Calculations on Se on Si's site next to Te on Si's site in diamond cubic Si [Fd-3m] (charge +1, spin 1/2, about C3v symmetry, nucleus: Se with 3 Si at 2.41 to 2.42 Å, part of the defect, 2.41 Å from the atom with the most spin) with PBEsol on HSE06 geometries (remark: probably depends on the cell's size; sensitive to the k-mesh; the isotropic part lacks core polarization; in a test radical the isotropic part was over 25% off the all-electron value) yield an isotropic part of the ⁷⁷Se hyperfine interaction of 590 MHz and a ⁷⁷Se anisotropic HFCC A_dip (A∥ = A_iso + 2A_dip) of 10.9 MHz.